{"formula": "Mn6CoRu", "sg": "Cmmm", "xc": "r²SCAN", "shear modulus [GPa]": 76, "Young's modulus [GPa]": 187}
{"formula": "Ti2Mn3Si", "sg": "P63/mmc", "case": "(10-10) surface", "xc": "r²SCAN", "work function [eV]": 4.40}
{"formula": "AlAsSe3", "sg": "Cmc21", "case": "(010) surface", "xc": "r2SCAN+rVV10", "surface energy [J/m²]": 0.14}
{"formula": "LiSiB", "sg": "P63mc", "xc": "HSE", "calculated least direct gap [eV]": 2.03}
{"formula": "NaSrYH6", "sg": "P3", "xc": "r²SCAN", "calculated band gap [eV]": 3.51}
{"formula": "Y12Ni6Pb", "sg": "Im-3", "case": "(301) surface", "xc": "r²SCAN", "surface energy [J/m²]": 1.26}
{"formula": "Fe13Si3", "sg": "Pm-3m", "xc": "PBEsol+DMFT at 600 K with a fixed double counting", "magnetic ions' share of the states at the poorer edge of the gap by DMFT, taken as 0 if there is no gap or a wide band sets it [%]": 0.00, "mean lasting moment of the Fe atoms by DMFT [μB]": 1.43}
{"formula": "ZnInSbSe", "sg": "R3m", "case": "(11-26) surface", "xc": "r2SCAN+rVV10", "surface energy [J/m²]": 0.48}
{"formula": "Ni7(PO4)6", "sg": "P-1", "xc": "r2SCAN+U+rVV10", "formation energy [eV per atom]": -1.84}
{"formula": "Co5Ir3", "sg": "C2/c", "xc": "r²SCAN", "bulk modulus [GPa]": 257}
{"formula": "KGeON", "sg": "Pca21", "xc": "r²SCAN", "shear modulus [GPa]": 38.3, "Young's modulus [GPa]": 100}
{"formula": "Ti3Nb2Ge3", "sg": "P63/mcm", "xc": "r²SCAN", "calculated band gap [eV]": 0.00}
{"formula": "Pb7SiTe8", "sg": "Fm-3m", "xc": "r2SCAN+rVV10", "net magnetic moment [μB per atom]": 0.00}
{"formula": "Pb2HfZrO6", "sg": "Cm", "xc": "r²SCAN", "density [g/cm³]": 8.93, "cohesive energy [eV/atom]": 6.20}
{"formula": "CuInMo2O8", "sg": "C2/c", "xc": "r²SCAN", "formation energy [eV per atom]": -1.87}
{"formula": "Mn3Pd5Sn2", "sg": "R-3m", "xc": "r²SCAN", "bulk modulus [GPa]": 139}
{"formula": "CeCoSi3", "sg": "I4mm", "xc": "GGA-PBEsol", "volume [Å³ per atom]": 15.6}
{"formula": "BaSn2Cl6", "sg": "C2/m", "xc": "TASK", "calculated band gap [eV]": 4.44}
{"formula": "RbHgSb", "sg": "P63/mmc", "xc": "r2SCAN+rVV10", "volume [Å³ per atom]": 36.1}
{"formula": "Ca5Ga6O14", "sg": "Cmc21", "xc": "HSE", "calculated least direct gap [eV]": 4.91}
{"formula": "Pb3SnTe4", "sg": "Pm-3m", "case": "(100) surface", "xc": "r2SCAN+rVV10", "surface energy [J/m²]": 0.34}
{"formula": "Ca2BiMnO6", "sg": "P-1", "case": "(011) surface", "xc": "r²SCAN", "surface energy [J/m²]": 0.68}
{"formula": "La2Co2Ag", "sg": "P4/mbm", "xc": "r²SCAN", "shear modulus [GPa]": 18, "Young's modulus [GPa]": 48}
{"formula": "NaYMnWO6", "sg": "P21", "xc": "r2SCAN+U", "largest atomic moment [μB]": 4.16, "magnetisation [T]": 0.00, "lead of parallel spins over the best other order [meV per magnetic atom]": -4.1}